Ba₂Ti₄O₉F₂ (C2/m, #12), holes
functional: r2SCAN + spin-orbit coupling
remark: The holes are so heavy that they may hop rather than move in bands, which the calculation assumes
Seebeck coefficient at 300 K (doping 1e+18 per cm³): 786 μV/K
Seebeck coefficient at 300 K (doping 1e+19 per cm³): 588 μV/K
Seebeck coefficient at 300 K (doping 1e+20 per cm³): 389 μV/K
Seebeck coefficient at 300 K (doping 1e+21 per cm³): 190 μV/K

YCuS₂ (P2₁2₁2₁, #19), holes
functional: r2SCAN + spin-orbit coupling
remark: The undoped crystal's own electrons and holes change the coefficient by 10 μV/K or more up to 10¹⁸ per cm³ at 900 K, and the second set's often at heavier doping and lower temperature too. Those values hang on the gap, and on giving electrons and holes the same relaxation time. r2SCAN usually makes a gap too narrow. HSE06 gives these bands a gap of 2.10 eV
Seebeck coefficient at 300 K (doping 1e+18 per cm³): 582 μV/K
Seebeck coefficient at 300 K (doping 1e+19 per cm³): 386 μV/K
Seebeck coefficient at 300 K (doping 1e+20 per cm³): 211 μV/K
Seebeck coefficient at 300 K (doping 1e+21 per cm³): 94 μV/K

BiSF (Pnma), holes
functional: r2SCAN + spin-orbit coupling
Seebeck coefficient at 300 K (doping 1e+18 per cm³): 679 μV/K
Seebeck coefficient at 300 K (doping 1e+19 per cm³): 482 μV/K
Seebeck coefficient at 300 K (doping 1e+20 per cm³): 289 μV/K
Seebeck coefficient at 300 K (doping 1e+21 per cm³): 122 μV/K

Sr₂Mg₂As₃ (C2/m, #12), holes
functional: r2SCAN + spin-orbit coupling
remark: The undoped crystal's own electrons and holes change the coefficient by 10 μV/K or more up to 10¹⁸ per cm³ at 600 K and up to 10¹⁹ at 900 K, and the second set's often at heavier doping and lower temperature too. Those values hang on the gap, and on giving electrons and holes the same relaxation time. r2SCAN usually makes a gap too narrow. HSE06 gives these bands a gap of 1.00 eV
Seebeck coefficient at 300 K (doping 1e+18 per cm³): 495 μV/K
Seebeck coefficient at 300 K (doping 1e+19 per cm³): 300 μV/K
Seebeck coefficient at 300 K (doping 1e+20 per cm³): 126 μV/K
Seebeck coefficient at 300 K (doping 1e+21 per cm³): 8 μV/K

La₆UO₁₂ (R3̄, #148), holes
functional: r2SCAN + spin-orbit coupling
remark: The holes are so heavy that they may hop rather than move in bands, which the calculation assumes
Seebeck coefficient at 300 K (doping 1e+18 per cm³): 806 μV/K
Seebeck coefficient at 300 K (doping 1e+19 per cm³): 608 μV/K
Seebeck coefficient at 300 K (doping 1e+20 per cm³): 409 μV/K
Seebeck coefficient at 300 K (doping 1e+21 per cm³): 209 μV/K

Y₃ONS₂ (C2/m, #12), free carriers (electrons)
functional: r2SCAN + spin-orbit coupling
Seebeck coefficient at 300 K (doping 1e+18 per cm³): -570 μV/K
Seebeck coefficient at 300 K (doping 1e+19 per cm³): -373 μV/K
Seebeck coefficient at 300 K (doping 1e+20 per cm³): -186 μV/K
Seebeck coefficient at 300 K (doping 1e+21 per cm³): -35 μV/K

double perovskite Ba₂InSbO₆, holes
functional: HSE06 + spin-orbit coupling
Seebeck coefficient at 300 K (doping 1e+18 per cm³): 730 μV/K
Seebeck coefficient at 300 K (doping 1e+19 per cm³): 532 μV/K
Seebeck coefficient at 300 K (doping 1e+20 per cm³): 336 μV/K
Seebeck coefficient at 300 K (doping 1e+21 per cm³): 151 μV/K

Ca₅Al₂Sb₆ (Pbam, #55), holes
functional: r2SCAN + spin-orbit coupling
remark: The undoped crystal's own electrons and holes change the coefficient by 10 μV/K or more up to 10¹⁹ per cm³ at 600 K and up to 10²⁰ at 900 K, and the second set's often at heavier doping and lower temperature too. Those values hang on the gap, and on giving electrons and holes the same relaxation time. r2SCAN usually makes a gap too narrow. HSE06 gives these bands a gap of 0.55 eV
Seebeck coefficient at 300 K (doping 1e+18 per cm³): 513 μV/K
Seebeck coefficient at 300 K (doping 1e+19 per cm³): 321 μV/K
Seebeck coefficient at 300 K (doping 1e+20 per cm³): 141 μV/K
Seebeck coefficient at 300 K (doping 1e+21 per cm³): 8 μV/K

C₆H₆KNaO₇ (P1̄, #2), holes
functional: r2SCAN + spin-orbit coupling
Seebeck coefficient at 300 K (doping 1e+18 per cm³): 740 μV/K
Seebeck coefficient at 300 K (doping 1e+19 per cm³): 542 μV/K
Seebeck coefficient at 300 K (doping 1e+20 per cm³): 342 μV/K
Seebeck coefficient at 300 K (doping 1e+21 per cm³): 132 μV/K

strontium hafnate (SrHfO₃) (R3̄c, #167), free carriers (electrons)
functional: r2SCAN + spin-orbit coupling
Seebeck coefficient at 300 K (doping 1e+18 per cm³): -470 μV/K
Seebeck coefficient at 300 K (doping 1e+19 per cm³): -280 μV/K
Seebeck coefficient at 300 K (doping 1e+20 per cm³): -134 μV/K
Seebeck coefficient at 300 K (doping 1e+21 per cm³): -48 μV/K

Ca₄GeN₄ (P2₁/c, #14), free carriers (electrons)
functional: r2SCAN + spin-orbit coupling
Seebeck coefficient at 300 K (doping 1e+18 per cm³): -373 μV/K
Seebeck coefficient at 300 K (doping 1e+19 per cm³): -186 μV/K
Seebeck coefficient at 300 K (doping 1e+20 per cm³): -58 μV/K

Ag2GaAlS4 (I-4), holes
functional: HSE06 + spin-orbit coupling
Seebeck coefficient at 300 K (doping 1e+18 per cm³): 653 μV/K
Seebeck coefficient at 300 K (doping 1e+19 per cm³): 457 μV/K
Seebeck coefficient at 300 K (doping 1e+20 per cm³): 280 μV/K
Seebeck coefficient at 300 K (doping 1e+21 per cm³): 136 μV/K

In₂Sn₃S₇ (P2₁/m, #11), holes
functional: HSE06 + spin-orbit coupling
Seebeck coefficient at 300 K (doping 1e+18 per cm³): 501 μV/K
Seebeck coefficient at 300 K (doping 1e+19 per cm³): 305 μV/K
Seebeck coefficient at 300 K (doping 1e+20 per cm³): 123 μV/K
Seebeck coefficient at 300 K (doping 1e+21 per cm³): 35 μV/K

Cs₂Hg₃Sn₂S₈ (P1̄, #2), holes
functional: HSE06 + spin-orbit coupling
Seebeck coefficient at 300 K (doping 1e+18 per cm³): 577 μV/K
Seebeck coefficient at 300 K (doping 1e+19 per cm³): 380 μV/K
Seebeck coefficient at 300 K (doping 1e+20 per cm³): 194 μV/K
Seebeck coefficient at 300 K (doping 1e+21 per cm³): 63 μV/K

Ca₂Ge₃O₈ (C2/m, #12), free carriers (electrons)
functional: r2SCAN + spin-orbit coupling
Seebeck coefficient at 300 K (doping 1e+18 per cm³): -375 μV/K
Seebeck coefficient at 300 K (doping 1e+19 per cm³): -187 μV/K
Seebeck coefficient at 300 K (doping 1e+20 per cm³): -56 μV/K

SrGa₂Sb₂O₇ (R32, #155), holes
functional: HSE06 + spin-orbit coupling
Seebeck coefficient at 300 K (doping 1e+18 per cm³): 560 μV/K
Seebeck coefficient at 300 K (doping 1e+19 per cm³): 364 μV/K
Seebeck coefficient at 300 K (doping 1e+20 per cm³): 181 μV/K
Seebeck coefficient at 300 K (doping 1e+21 per cm³): 84 μV/K

PbBi₄Te₇ (P3̄m1, #164), free carriers (electrons)
functional: HSE06 + spin-orbit coupling
Seebeck coefficient at 300 K (doping 1e+18 per cm³): -101 μV/K
Seebeck coefficient at 300 K (doping 1e+19 per cm³): -161 μV/K
Seebeck coefficient at 300 K (doping 1e+20 per cm³): -40 μV/K

Sn(SCN)F (Pnma, #62), free carriers (electrons)
functional: r2SCAN + spin-orbit coupling
Seebeck coefficient at 300 K (doping 1e+18 per cm³): -638 μV/K
Seebeck coefficient at 300 K (doping 1e+19 per cm³): -440 μV/K
Seebeck coefficient at 300 K (doping 1e+20 per cm³): -242 μV/K
Seebeck coefficient at 300 K (doping 1e+21 per cm³): -57 μV/K

BaPtTeO6 (P312), electrons
functional: HSE06 + spin-orbit coupling
Seebeck coefficient at 300 K (doping 1e+18 per cm³): -558 μV/K
Seebeck coefficient at 300 K (doping 1e+19 per cm³): -362 μV/K
Seebeck coefficient at 300 K (doping 1e+20 per cm³): -184 μV/K
Seebeck coefficient at 300 K (doping 1e+21 per cm³): -92 μV/K

Ca₅Ta₄O₁₅ (P3̄m1, #164), free carriers (electrons)
functional: r2SCAN + spin-orbit coupling
Seebeck coefficient at 300 K (doping 1e+18 per cm³): -521 μV/K
Seebeck coefficient at 300 K (doping 1e+19 per cm³): -327 μV/K
Seebeck coefficient at 300 K (doping 1e+20 per cm³): -167 μV/K
Seebeck coefficient at 300 K (doping 1e+21 per cm³): -69 μV/K

strontium tetraborate (SrB₄O₇) (Pmn2₁, #31), holes
functional: r2SCAN + spin-orbit coupling
remark: The holes are so heavy that they may hop rather than move in bands, which the calculation assumes
Seebeck coefficient at 300 K (doping 1e+18 per cm³): 765 μV/K
Seebeck coefficient at 300 K (doping 1e+19 per cm³): 567 μV/K
Seebeck coefficient at 300 K (doping 1e+20 per cm³): 369 μV/K
Seebeck coefficient at 300 K (doping 1e+21 per cm³): 173 μV/K

SrTiO3 (Imma), holes
functional: r2SCAN + spin-orbit coupling
Seebeck coefficient at 300 K (doping 1e+18 per cm³): 731 μV/K
Seebeck coefficient at 300 K (doping 1e+19 per cm³): 534 μV/K
Seebeck coefficient at 300 K (doping 1e+20 per cm³): 339 μV/K
Seebeck coefficient at 300 K (doping 1e+21 per cm³): 161 μV/K

ZrTi₂N₄ (Cmcm, #63), holes
functional: r2SCAN + spin-orbit coupling
remark: The undoped crystal's own electrons and holes change the coefficient by 10 μV/K or more up to 10²¹ per cm³ at 300 K, up to 10²¹ at 600 K and up to 10²¹ at 900 K, and the second set's often at heavier doping and lower temperature too. Those values hang on the overlap, and on giving electrons and holes the same relaxation time. r2SCAN can close a real gap. HSE06 gives these bands no gap
Seebeck coefficient at 300 K (doping 1e+18 per cm³): 2 μV/K
Seebeck coefficient at 300 K (doping 1e+19 per cm³): 3 μV/K
Seebeck coefficient at 300 K (doping 1e+20 per cm³): 3 μV/K
Seebeck coefficient at 300 K (doping 1e+21 per cm³): 13 μV/K

Ag₃VS₄ (Pmn2₁, #31), free carriers (electrons)
functional: r2SCAN + spin-orbit coupling
remark: The undoped crystal's own electrons and holes change the coefficient by 10 μV/K or more up to 10¹⁸ per cm³ at 600 K and up to 10¹⁹ at 900 K, and the second set's often at heavier doping and lower temperature too. Those values, of which some even have their sign reversed, hang on the gap, and on giving electrons and holes the same relaxation time. r2SCAN usually makes a gap too narrow. HSE06 gives these bands a gap of 1.38 eV
Seebeck coefficient at 300 K (doping 1e+18 per cm³): -708 μV/K
Seebeck coefficient at 300 K (doping 1e+19 per cm³): -510 μV/K
Seebeck coefficient at 300 K (doping 1e+20 per cm³): -312 μV/K
Seebeck coefficient at 300 K (doping 1e+21 per cm³): -122 μV/K